Simulation summary

F on O's site next to interstitial H in rhombohedral LaAlO3 in R-3c (in its lowest form at each charge) was studied in DFT-HSE06 (remark: rough, as the host's stress is far from linear; the pair may not be bound; it may have changed its form; not checked against measurements), where its strain-induced shift in formation energy for the lowest-energy defect orientation, uniaxial stress along [100], -1% strain, q = +2, EF = E_VBM equals 106 meV.